PBEsol predicts that Ba₂CrReO₆ (No. 225) (keeping the Sr₂CrReO₆ lattice) (remark: doubtful) has a mean nearest-neighbour distance of 2.095 Å and a ⟨d⟩ from the Ba site to its 12 NNs of 2.746 Å.

PBE gives TlGaAlP₃ (No. 44) a conduction-band effective mass of 0.09 mₑ.

PET-OMAD-S (machine-learned potential) predicts that fcc zinc has a C11 of 126.4 GPa, a C12 of 76.91 GPa and a C44 of -13.45 GPa.

PET-OMat-S (machine-learned potential) predicts that In₂NP (No. 156) (+1.6% biaxial strain in (101̄0), no Poisson relaxation) has an elastic strain energy of 5.872 meV/atom and an average in-plane normal stress (+ tensile, − compressive) of 2.740 GPa.